WReS4, isolated sheet, +2% uniaxial strain in its plane, at right angles to a shortest lattice vector; PBE+rVV10L; electronic density of states near the Fermi level (within about 0.2 eV): 0.440 states/eV per atom
Sc [Im-3m]; PBEsol; electronic density of states near the Fermi level (within about 0.2 eV): 2.513 states/eV per atom; avg. Fermi velocity v_F: 2.327 10⁵ m/s; elastic stiffness coefficient c11: 53.67 GPa; elastic stiffness coefficient c12: 57.01 GPa; elastic stiffness coefficient c44: 32.87 GPa
L10 NiCu [P4/mmm]; RPBE (remark: doubtful); electronic density of states near the Fermi level (within about 0.2 eV): 1.194 states/eV per atom
B2 CoAl [Pm-3m], at 6 GPa; PBE; electronic density of states near the Fermi level (within about 0.2 eV): 0.372 states/eV per atom
hexagonal La4TiCAs4 [P-6m2], at 6 GPa; PBE (remark: doubtful); electronic density of states near the Fermi level (within about 0.2 eV): 0.314 states/eV per atom
SrRuO3 [Imma]; LDA; electronic density of states near the Fermi level (within about 0.2 eV): 0.727 states/eV per atom; spin polarisation near the Fermi level: -9.87 %; highest spin moment of any atom: 1.009 μB; vs measured: SrRuO3 (perovskite, Pnma): ordered moment = 1.4 μB (for Ru, neutron diffraction)
AuAgAl [R3m], +3.6% shear strain between [0001] and [11-20]; PBE; electronic density of states near the Fermi level (within about 0.2 eV): 0.267 states/eV per atom; avg. Fermi velocity v_F: 10.54 10⁵ m/s; E(ε) − E(0): 2.427 meV atom⁻¹; shear stress: 1.289 GPa
hexagonal Ti2InN [P6_3/mmc], +1.5% uniaxial strain along [0001]; PBEsol; electronic density of states near the Fermi level (within about 0.2 eV): 0.510 states/eV per atom
tetragonal TiWRu2 [P4/mmm]; PBE; electronic density of states near the Fermi level (within about 0.2 eV): 0.721 states/eV per atom; avg. Fermi velocity v_F: 4.440 10⁵ m/s
hexagonal Ti3P2S3 [P-62m], -1.5% biaxial strain in the (0001) plane, other dimensions held; r2SCAN; electronic density of states near the Fermi level (within about 0.2 eV): 0.213 states/eV per atom
trigonal CoNi2Si6 [P-3m1]; SCAN; electronic density of states near the Fermi level (within about 0.2 eV): 0.139 states/eV per atom
CuI2, isolated sheet; LDA; electronic density of states near the Fermi level (within about 0.2 eV): 1.134 states/eV per atom